Calculated properties

According to DFT-PBEsol, Al4SbN3 (P2_1) has an E_form of -0.80 eV/atom.
According to AM05, TiRu2RhAl2 (Cmmm) (remark: doubtful: it includes the strain energy of another functional's geometry) has an E_form of -0.83 eV/atom.
At the DFT-r2SCAN level, AgZnCaSi2 (I-4m2) shows an E_form of -0.34 eV/atom.
According to DFT-PBEsol, SnPtPd2 (P4/mmm) has an E_form of -0.51 eV/atom.
According to DFT-r2SCAN, NbLuO4 (Cmcm) has an E_form of -3.26 eV/atom.
According to PET-MAD-S 1.6 (machine-learned potential), RhCdTlF6 (P312) has an E_form of -2.09 eV/atom.
At the DFT-r2SCAN level, AgCu3Au4Sc4 (I4mm) shows an E_form of -0.59 eV/atom.
According to r2SCAN+rVV10, TaMn2S6 (C2/m) has an E_form of -1.00 eV/atom.
At the optB88-vdW level, In2AgSn2 (P-3m1) shows an E_form of 0.09 eV/atom.
At the DFT-r2SCAN level, InTi5 (P-62m) shows an E_form of -0.09 eV/atom.
According to SCAN+rVV10, Pt2LaMg2 (I4/mmm) has an E_form of -1.09 eV/atom.
At the DFT-PBEsol level, AlGaIn3Sb5 (R3m) shows an E_form of -0.08 eV/atom.
According to DFT-r2SCAN, BiBa2Rb2Sb (P-4m2) has an E_form of -0.88 eV/atom.
According to PET-MAD-S 1.6 (machine-learned potential), AuAgBeGeS4 (I-4) has an E_form of -0.43 eV/atom.
According to DFT (LDA), Au2MgCa (P4/mmm) has an E_form of -0.71 eV/atom.
At the DFT-HSE06 level, In4GaAs4N (Imm2) shows an E_form of -0.15 eV/atom.
At the DFT-PBEsol level, ScCuSe2 (I-42d) shows an E_form of -0.94 eV/atom.
According to DFT-HSE06, Al3CuRu2 (Amm2) has an E_form of -0.46 eV/atom.
At the DFT-PBEsol level, Rb2Mg2H4ClF (I4/mmm) shows an E_form of -0.99 eV/atom.
According to vdW-DF3-opt2, Pb2TeCl2 (R-3m) has an E_form of -0.91 eV/atom.
According to optPBE-vdW, ZrMg2S2O2 (Cm) has an E_form of -2.33 eV/atom.
According to PET-OMAD-S (machine-learned potential), WRuCN (Pmn2_1) has an E_form of 0.04 eV/atom.
At the DFT-r2SCAN level, La4Se3SCl4 (Pm) shows an E_form of -2.57 eV/atom.
According to OFR2, LiNaKAs (R3m) has an E_form of -0.50 eV/atom.